crystal, symmetry, system, functional, remark, result
ruthenium oxide (RuO2), P42/mnm, "N bound to the O vacancy, N in 3-fold Ru coordination", r²SCAN, "not checked against measurements; run without spin, though r2SCAN would give the crystal moments", "binding energy of interstitial N to the vacancy (positive if they attract, without zero-point energy) 5.44 eV; binding energy of interstitial N to the vacancy (positive if they attract, with zero-point energy) 5.45 eV"
amorphous oxide with a metal composition of In:Ga:Zn = 2:1:3, -, "Zn atom (bonded to 4 O and 1 H; to 4 O without the defect; 2.08 Å from the defect) at interstitial H (charge -1; as H on metal; nearest metals Zn at 1.9 Å, In at 1.9 Å, Zn at 2.1 Å, Zn at 2.2 Å and In at 3.4 Å)", r²SCAN, such values missed their lab check; a learned potential made the glass; usually not the lowest form at this charge; includes a lasting rearrangement of the glass, quadrupole coupling C_Q of ⁶⁷Zn -26.2 MHz; field-gradient asymmetry η 0.38
reaction Ru(chd)(CO)3* → Ru(chd)(CO)2* + CO* on Ru/Si-terminated CsCl-type RuSi(110), -, "chd: 1,3-cyclohexadiene", harmonic transition-state theory on RPBE//rev-vdW-DF2, -, "log10 of the backward rate constant in s⁻¹ (300 °C, per site at unit coverages) -0.4; log10 of the reaction probability per collision from the gas (300 °C) -10.9"
reaction of MoF5 with H2O2 to form Mo(OOH)F4 and HF in the gas phase, -, -, PBE0-D3(BJ)//ωB97X-D3(BJ), the same calculation in ωB97M-V missed its lab check on transition metals' reaction enthalpies, reaction enthalpy at 298 K -13.8 kJ/mol
"initially bare NiSi(010) surface (Pnma, shortest axis b) at an adsorbed S coverage of 10.6 nm⁻²", -, "removal of one surface atom as Ni(g), lateral cell area of 1.13 nm²", r2SCAN+rVV10, "not checked against measurements; a rebuilt layer, which a real surface needn't reach; an upper bound; the starting surface has a lower form", "removal energy (at the easiest site found, with any ligands taken from the surface) 5.79 eV"
Al(CH3CH(CH2)CH3)2F adsorbed on Al-terminated D023-ZrAl3(110), -, -, optB88-vdW//rev-vdW-DF2, "the same calculation in rev-vdW-DF2 missed its lab check on binding energies; some starts fell apart, so it may be short-lived", harmonic free energy of adsorption at 10 Pa (200 °C) -0.35 eV; harmonic free energy of adsorption at 10 Pa (300 °C) -0.05 eV; harmonic free energy of adsorption at 10 Pa (400 °C) 0.25 eV
baddeleyite (zirconium oxide), -, "Sc substituting for Zr adjacent to Ge substituting for Zr, charge 0, spin 1/2, about C1 symmetry, nucleus: Zr with 7 O at 2.04 to 2.29 Å, 6.73 Å from the atom with the most spin", PBEsol on HSE06 geometries, "a lower, rearranged state exists", quadrupole coupling eQVzz/h of ⁹¹Zr -24.0 MHz; net spin on the atom (in its Voronoi cell) 0.001 electrons
antipolar orthorhombic (Pbca) HfO2 with Sc on 12.5% of the cation sites and Mo on 6.25% of the cation sites, -, "stress-free, one quasi-random Hf26Sc4Mo2O64 cell", r2SCAN+rVV10, -, mean Bader charge of Sc 2.14 e; mean Bader charge of Hf 2.73 e; mean Bader charge of Mo 2.85 e; mean Bader charge of O -1.33 e
amorphous In-Zn oxide (In:Zn = 1:2), -, "In atom (with a share of the trapped electrons; neighbours O at 2.13, 2.14 and 2.16 Å; nearest metal Zn at 2.72 Å; 1.57 Å from the defect) at an O vacancy with one H 2.5 Å away (charge -1; as H on metal; the missing O was bonded to 1 In and 3 Zn; the metals nearest to the vacant site are In at 1.6 Å, Zn at 1.8 Å, Zn at 1.8 Å, Zn at 2.1 Å and In at 3.4 Å)", r²SCAN, "a learned potential made the glass; it may ionize in a larger cell; metals trap two of the electrons, and in HSE06 such forms are almost never as stable as charge +1", gain of s electrons in the atom's sphere (relative to the same atom without the defect) 0.10
2×1 reconstruction of the clean Si(001) surface, -, "reaction C (second layer) + Si (top layer) → C (top layer) + Si (second layer) (direct exchange between the top two layers; the two bonded atoms swap places directly, with no adatom or vacancy to help), 2.36 nm² slab cell", r2SCAN+rVV10, a bare dimer is flat rather than buckled in some state; a structure isn't fully relaxed; its electronic state is in doubt; the reference surface relaxed to a lower form, zero-point correction to the activation barrier -0.02 eV
β-phase Si3N4(0001) functionalized with 6.0 NH2 nm⁻² and 6.0 NH nm⁻², -, "one impact of a neutral 50 eV Ar atom, incident along the normal, on a line that passes 1.55 Å from H 0.1 Å above the top and 0.40 Å from H 0.8 Å below the top, slab at 0 K, depths below the host's highest atom, negative above it", r2SCAN molecular dynamics, "one trajectory, not a mean", kinetic energy of the slab (at 0.8 fs) 0.00 eV; kinetic energy of the slab (at 5 fs) 0.00 eV; kinetic energy of the slab (at 9.2 fs) 0.01 eV; kinetic energy of the slab (at 13.4 fs) 0.20 eV; kinetic energy of the slab (at 17.7 fs) 2.58 eV; kinetic energy of the slab (at 20.3 fs) 6.26 eV
"hydroxylated α-cristobalite SiO2(101) (single silanols, 4.9 OH/nm²)", -, "band of the O-H stretch of weakly hydrogen-bonded OH bonded to Si (the lower in wavenumber of 2 such; one mode per cell) at the reacting site before the step O-H* + GaMe3 → O-GaMe2* + CH4, lateral cell size 1.6 nm²", rev-vdW-DF2, not checked against measurements, "infrared intensity (per cell, field normal to the surface) 17 km/mol"
amorphous InGaO_x (In/Ga = 1/2), -, "O atom (bonded to 2 In and 2 Ga at 1.85 to 2.34 Å), sample 6, generated by quenching, no defect introduced", LAK on r2SCAN geometries, such values missed their lab check; a learned potential made the glass, quadrupole coupling C_Q of ¹⁷O 2.73 MHz
Al5W, P6322, "interstitial O next to a vacancy of Al, vacancy on the 2d Al site, in a hole beside the vacant site", RPBE + defect scattering theory, "not checked against measurements; only the initial slope, as a whole at.% may add far less; probably only metastable against splitting into two defects", residual resistivity in the dilute limit (averaged over directions) 53.6 μΩ cm per at.%
gaseous VBr2, -, name: vanadium dibromide, G0W0@ωB97X-D3(BJ)//ωB97X-D3(BJ), not checked against measurements, "binding energy of occupied level 1 (counted from the highest, with levels of like energy grouped) 9.7 eV; binding energy of occupied level 2 (counted from the highest, with levels of like energy grouped) 10.2 eV; binding energy of occupied level 3 (counted from the highest, with levels of like energy grouped) 11.0 eV; binding energy of occupied level 4 (counted from the highest, with levels of like energy grouped) 11.2 eV; binding energy of occupied level 5 (counted from the highest, with levels of like energy grouped) 11.4 eV; binding energy of occupied level 6 (counted from the highest, with levels of like energy grouped) 11.5 eV"
F diffusion into the Cu(100) surface, -, "the most weakly bound atom of an adsorbed layer of 10.2 F atoms/nm² (6 per cell), with the others left on the surface, from its most stable site on the surface to that 2.15 to 4.3 Å deep", rev-vdW-DF2, not checked against measurements; a lower route may have been missed; the saddle leads to a state with another adatom moved, overall barrier (without zero-point energy) 2.57 eV
wurtzite ZnO with Li on 16.7% of the cation sites and Sc on 16.7% of the cation sites, -, "stress-free, one quasi-random Zn32Li8Sc8O48 cell, uniform polarization reversal through the layered hexagonal structure", LDA, the same calculation in r2SCAN+rVV10 missed its lab check; real films switch at far lower fields, intrinsic coercive field from the path's steepest slope (forward) 6.2 MV/cm; intrinsic coercive field from the path's steepest slope (backward) 4.9 MV/cm
shorted FeCAP made of (001)-oriented Pca21 Hf0.5Zr0.5O2 and Pt(111) electrodes, -, "8 cation layers, ordered cation arrangement, fcc platinum pseudomorphic to the film, single ferroelectric domain, abrupt junctions, P relative to centrosymmetric cubic fluorite", PBEsol in Quantum ESPRESSO on r2SCAN+rVV10 geometries, not checked against measurements; the electrode is strained by up to 5.7%; an electrode reconstructed, out-of-plane electric field in the film (negative if it opposes the polarization) 2.3 MV/cm
"bare Ge(100), with buckled dimers (p(2×2))", -, "N atom (bonded to 2 C and Zr; one of 2 alike) of intact adsorbed Zr(NMe2)4, coverage 0.78 per nm²", r2SCAN on r2SCAN+rVV10 geometries, -, "Bader charge of N (ground state) -1.27 e; Bader charge of N (with the core hole, counting its charge) -1.20 e; adsorbate's gain of Bader electrons with the core hole (which overstates the charge transfer) 0.34"
wurtzite gallium mononitride, P63mc, "Li substituting for Ga adjacent to As substituting for N, charge -2, atom: Ga with 3 N at 1.96 Å and 1 As at 2.26 Å, 2.3 Å from the defect", r²SCAN, -, Bader charge of Ga (ground state) 1.34 e; change in the Bader charge of Ga (from the perfect crystal) -0.27 e
free-standing (111) slab of polar orthorhombic (Pca21) HfO2 with 4 cation layers, -, "c as the polar axis, uptake of 4 H2O per surface plus transfer of 1 H⁺ from the positive to the negative surface, cell area 45 Å²", r2SCAN+rVV10, not checked against measurements, mean bond length of OH bound to 3 cations (at the polarization's positive face) 2.25 Å; mean Bader charge of OH bound to 3 cations (at the polarization's positive face) -0.68 e; mean Bader charge of H2O bound to 1 cation (at the polarization's positive face) 0.02 e
amorphous oxide with a metal composition of In:Ga:Zn = 10:1:1, -, "O atom (neighbours Ga at 1.81 Å (which has 4 O), Zn at 1.88 Å (4 O), In at 2.15 Å (5 O); 3.6 Å from the defect) at an O vacancy (charge 0; the missing O was bonded to 2 In and 1 Ga; nearest metals In at 1.7 Å, Ga at 1.8 Å, In at 2.6 Å, Zn at 3.7 Å and Ga at 3.8 Å), 1 eV broadening, energies calibrated against the measured ZnO peak", LAK with a full core hole on r2SCAN geometries, such values missed their lab check; a learned potential made the glass, onset of the O K-edge absorption (where the cross-section reaches 0.25 Mb) 532.00 eV; centroid of the O K-edge absorption (over 528 to 548 eV) 538.64 eV; peak energy of the O K-edge absorption (1st of 2 peaks) 533.8 eV; peak energy of the O K-edge absorption (2nd of 2 peaks) 538.7 eV
zircon (ZrSiO4), -, Ru substituting for Zr, HSE06, -, highest stable charge 2 e
adsorbed Si2Cl6 on the Si-terminated tetragonal-phase MoSi2(112) slab with a preadsorbed C6H6 coverage of 1.8 nm⁻², -, simulation cell of 1.65 nm² in the surface plane, rev-vdW-DF2, -, longest Cl-Si bond length within the adsorbate 2.06 Å; Si-Si bond length within the adsorbate 2.34 Å